Computed values

Formula  System  Functional  Remark  E_bind (> 0 is attractive) for v_Hf^-4 + v_O^-2 -> (v_Hf–v_O)^-6 [eV]
ferroelectric orthorhombic hafnia  oxygen–hafnium divacancy (v_O–v_Hf)  PBE0  v_Hf–v_O(-6) may not be converged; v_Hf(-4) may not be converged; v_Hf can rearrange into a lower defect  -0.47